formula; symmetry; system; theory; remark; result
β-Si3N4(0001) surface with 6.0 NH2 groups and 6.0 NH groups per nm²; -; "etch step (*N)2SiF2 + PF3(g) → (*N)SiF3 + *N(PF2) (PF3 breaking the Si-N back bond; once the site has reacted with 1 HF; the site also has a dative bond to *NH2), 1.50 nm² cell"; r2SCAN+rVV10; -; theoretical pre-reaction bandgap of the thin slab with surface states 3.86 eV
the reaction SiCl2OCH3* → CH3O* + SiCl2* on Si-terminated HfSi(210) (axes b < c < a); -; -; harmonic transition-state theory on rev-vdW-DF2; this method missed its lab check on barriers; "log₁₀ of the forward rate constant kf (s⁻¹) at 200 °C 7.2; log₁₀ of the forward rate constant kf (s⁻¹) at 300 °C 8.3; log₁₀ of the forward rate constant kf (s⁻¹) at 400 °C 9.1; log10 kb (s⁻¹ per site, unit coverages) at 300 °C 8.0"
monoclinic HfO2; P21/c; N on O's site next to Nb on Hf's site, charge -1, spin 1/2, on the O site with 4 Hf at a mean 2.20 Å, about C1 symmetry, nucleus: O with 2 Hf at 2.03 to 2.12 Å and 1 Nb at 2.10 Å, 2.1 Å from the atom with the most spin; DD-PBE0 on HSE06 geometries; the sign means little, as η is near 1; eQV_zz/h at the ¹⁷O nucleus 1.33 MHz
Si0.5Ge0.5(100)-(2×1), with one H on each dimer atom; -; etch step (*Ge)2(*SiH)Ge• + SF4(g) → (*Ge)2(*SiH)GeF + SF3(g) (the dangling bond taking F from SF4), 1.22 nm² cell; RPBE//r2SCAN+rVV10; "not checked against measurements; a structure isn't fully relaxed; one random arrangement of the alloy"; "E_rxn (non-interacting products minus non-interacting reactants) -0.85 eV; desorption energy of the gas-phase product -0.55 eV"
reaction (CH3)2NNH2* → N(CH3)2* + NH2* on Ru(0001) precovered with 2.5 acac per nm²; -; 1.59 nm² cell, acac: acetylacetonate; optB88-vdW//rev-vdW-DF2; "the same calculation in rev-vdW-DF2 missed its lab check on clean surfaces' barriers; any barrier to entering the layer is left out"; transition-state energy relative to the gas-phase reactant -0.94 eV
CuAl2; I4/mcm; randomly placed interstitial B atoms, 6.2 per 100 lattice sites; r2SCAN on PBEsol geometries; the interstitials may not be on their most stable site; N(EF) 0.27 states/(eV atom)
the reaction SiH4* → SiH3* + H* on Si-terminated TaSi2(10-12) precovered with 17.7 Ta per nm²; -; 1.53 nm² cell; rev-vdW-DF2; the layer has a lower arrangement that the search missed; "Si-H bond length in the transition state (breaking bond) 2.21 Å; magnitude of the TS imaginary frequency with the slab atoms held fixed 428 1/cm; total net Bader charge of the adsorbed species in the TS geometry -1.29 e; ZPE correction to the forward barrier -0.09 eV"
amorphous In-Ga-Zn oxide (In:Ga:Zn = 10:1:1); -; "O atom (bonded to 3 In; 2.70 Å from the defect) (the lower in shift of 2 such) at an O vacancy with one H 2.1 Å away (charge -1; as H on metal; the missing O was bonded to 3 In and 1 Zn; the metals nearest to the vacant site are In at 1.6 Å, In at 1.8 Å, Zn at 2.4 Å, In at 2.8 Å and In at 3.5 Å)"; r²SCAN; "not checked against measurements; a learned potential made the glass; it may ionize in a larger cell; metals trap two of the electrons, and in HSE06 such forms are almost never as stable as charge +1; without the cell's charged background, about 0.2 eV higher per unit of positive charge; with the core hole its sign may differ"; "O 1s binding energy shift in the initial-state approximation, relative to the O mean in the pristine film -0.45 eV; O 1s BE shift (initial state only, same atom, defective minus pristine) -0.22 eV"
gaseous AsH2(NEtMe); -; name: (ethylmethylamino)arsine; binary-encounter-Bethe (BEB) theory on G0W0 levels//ωB97X-D3(BJ); not checked against measurements; E(σ_max) for electron-impact ionization 69 eV
HfSiO4; I4_1/amd; P(Si)–N(O) center, charge 0, atom: N with 1 P at 1.55 Å and 2 Hf at 2.11 to 2.21 Å, part of the defect; r²SCAN; -; net Bader charge on N in the ground state -1.91 e
beta-Ga2O3; -; Mn(Ga), charge -1, spin 5/2, on the Ga site with 6 O at a mean 2.00 Å, about Cs symmetry, nucleus: Mn with 6 O at 2.06 to 2.25 Å, part of the defect and with the most spin; PBEsol on HSE06 geometries; -; atomic spin population (Voronoi partitioning) 4.467 electrons
F-43m phase of SiGe with V-for-Si substitution at 6.25% of the Si positions (doping level 1.5×10²¹ cm⁻³); -; ordered alloy, periodic array of neutral dopants, at the undoped r2SCAN lattice, no spin-orbit coupling; HSE06 on r2SCAN geometries; "not checked against measurements; its carriers are neither clearly free nor bound; the valence band edge is ill-defined"; "theoretical mean position of the majority-spin V d level in the band gap with respect to the valence band top 1.09 eV; theoretical bottom of the V d level in the majority-spin channel within the bandgap, relative to the valence band maximum 1.09 eV; theoretical majority-spin V d gap-level top, E − E_VBM 1.09 eV; filling of the majority-spin V d level in the gap 0.0 %; localization on V of the majority-spin V d level in the gap 42 %"
cubic Y2O3; Ia-3; Ni(i) diffusion, path: the lowest for long-range travel, charge +2; r²SCAN; "the supercell may bias an open shell's anisotropy; not checked against measurements"; "diffusion barrier at -1.5% volume change under isotropic (hydrostatic) strain 1.283 eV; diffusion barrier at +1.5% volume change under isotropic (hydrostatic) strain 1.174 eV; minimum hopping barrier among orientations at ε_biaxial = +2% in the (001) plane 1.099 eV; activation energy for migration in the most favorable orientation, uniaxially stressed along [110] to -1% strain 1.203 eV; activation energy for migration in the most favorable orientation, uniaxially stressed along [110] to +1% strain 1.192 eV"
Si nitride Si-N bond cleavage by OH⁻ (SiF3-NHSiH3 cluster, aqueous phase); -; 2 further explicit waters, etchant at 1 mol/L, associative path; ωB97M-V/C-PCM//B3LYP-D4; "this method missed its lab check; the change with temperature is unreliable; ωB97M-V's Si-N barriers are far below those from measured etch rates"; log10 of the pseudo-first-order Eyring rate constant per bond in s⁻¹ at 80 °C and 1 mol/L etchant 3.3
Mo3Si; Pm-3n; Cr(i) diffusion; RPBE on r2SCAN geometries; not checked against measurements; "migration energy for three-dimensional diffusion 0.82 eV; solution energy at the highest saddle point, relative to bulk Cr 6.37 eV"
AlN(000-1) covered with H; -; "reaction SiH2Cl2(g) + H* → SiH2Cl* + HCl(g) (exchange with a surface group; the molecule's Cl atom bonds to the surface group's H atom, and the rest of the molecule stays on the surface) at a surface N atom, H on three top atoms in four, 1.00 nm² cell"; transition-state theory on r2SCAN+rVV10; "not checked against measurements; a higher saddle may lie on the way"; "log10 of the gas-surface reaction rate per available site (s⁻¹) at a reactant partial pressure of 1 Torr and 1100 °C -4.1; log10 of the gas-surface reaction rate per available site (s⁻¹) at a reactant partial pressure of 1 Torr and 1350 °C -3.1; log10 of the gas-surface reaction rate per available site (s⁻¹) at a reactant partial pressure of 1 Torr and 1600 °C -2.4; base-10 log of the elementary-step rate constant, in s⁻¹, from the adsorbed initial state at 1100 °C 2.5; base-10 log of the elementary-step rate constant, in s⁻¹, from the adsorbed initial state at 1350 °C 4.2; base-10 log of the elementary-step rate constant, in s⁻¹, from the adsorbed initial state at 1600 °C 5.5"